| compound | functional | remark | static dielectric constant |
|---|---|---|---|
| melt-quenched amorphous Hf0.94Si0.06O0.8N0.8 | r²SCAN | a learned potential made the glass | 22.3 |
| a-B0.51Si0.49O1.06N0.46 | r²SCAN | a learned potential made the glass | 4.18 |
| amorphous Sb21Ge13Ag10Se56 | r²SCAN | a learned potential made the glass | 18.6 |
| melt-quenched amorphous (La2O3)0.333(ZrO2)0.48(TiO2)0.187 | r²SCAN | a learned potential made the glass | 25.4 |
| amorphous Si89Al11 oxynitride with 65% N | r²SCAN | a learned potential made the glass | 7.53 |
| melt-quenched amorphous (SiO2)0.67(GeO2)0.283(Y2O3)0.047 | r²SCAN | a learned potential made the glass | 5.61 |
| amorphous Ti50Hf25La25 oxide | r²SCAN | a learned potential made the glass | 23.6 |
| melt-quenched amorphous Ge47Te17Se36 (at.%) | r²SCAN | a learned potential made the glass | 23.6 |
| amorphous Si63Y37 oxynitride with 27% N | r²SCAN | a learned potential made the glass | 10.3 |
| melt-quenched amorphous Si20Sb28Te5Se47 (at.%) | r²SCAN | a learned potential made the glass | 14.4 |
| melt-quenched amorphous P5Te25Se70 (at.%) | r²SCAN | a learned potential made the glass | 15.9 |
| melt-quenched amorphous (HfO2)0.942(La2O3)0.058 | r²SCAN | a learned potential made the glass | 19.8 |